Task: estimate the r2SCAN meta-GGA result for magnesium rhodium germanide (MgRhGe2) (Cmcm) (remark: the crystal is unstable).
Answer: energy to give off solid Mg 0.53 eV per Mg atom

Task: estimate the r2SCAN meta-GGA result for the (123) face of Zr-Zn compound Zr3Zn11 (Immm).
Answer: work function 4.34 eV